Computed values

compound	symmetry	system	functional	remark	result
hydroxylated monoclinic ZrO2(-111), with 4.5 bridging OH per nm²	-	reaction C4H9S* + H2O → BuSH + OH* at a full inhibitor layer of butanethiol (bound by BuSH + OH* → C4H9S* + H2O; 3.0 per nm²), 1.33 nm² cell	r²SCAN+rVV10	-	H–S separation at the saddle point for the bond that forms 1.51 Å; O–Zr separation at the saddle point for the bond that forms 2.27 Å; dTS(O–H) of the bond cleaved in the reaction 1.34 Å; S-Zr interatomic distance at the TS geometry (shorter of two bonds broken in the reaction) 3.17 Å; longer of the two scissile S–Zr bond lengths in the TS geometry 4.62 Å; TS imaginary frequency (lower bound) 311 1/cm
monoclinic HfO2	P21/c	Sr on Hf's site, net spin 0 μB at charge 0 and 1 μB at charge -1, in a metastable form at charge 0	r2SCAN meta-GGA	one charge is never the lowest (negative U); the carrier changes its orbital on the way; the host also self-traps holes; from an extrapolated curve; such barriers missed their lab check, and real ones can be far lower	ΔEb for hole capture, q = -1 (classical, from potential energy curves along the configuration coordinate) 0.85 eV; Marcus hole-capture barrier, q = -1 0.96 eV